DFT results

At the HSE06-D3(BJ)//r2SCAN+rVV10 level, the etch step (*O)SiF3 + CHF3(g) → *OCHF2 + SiF4(g) (CHF3 breaking the last Si-O back bond; once the site has reacted with 1 HF) on amorphous SiO2 with 4.1 F per nm² (at the Si that starts bonded to F at 1.56, F at 1.57, F at 1.57 and O at 1.61 Å, whose 1.61 Å bond breaks, 1.45 nm² cell) (remark: one edge is a state of the slab's back; one patch of a glass that a learned potential made; one site of one small amorphous model; the surface is metastable, as it has a lower form) shows a calculated gap of the thin slab with its surface states (before the step) of 7.63 eV, a highest occupied level of the slab (before the step, relative to vacuum) of -9.85 eV, a lowest unoccupied level of the slab (before the step, relative to vacuum) of -2.22 eV, a calculated gap of the thin slab with its surface states (at the transition state) of 4.50 eV, a calculated gap of the thin slab with its surface states (after the step, with any gaseous product gone) of 7.60 eV and a highest occupied level of the slab (after the step, with any gaseous product gone, relative to vacuum) of -9.91 eV.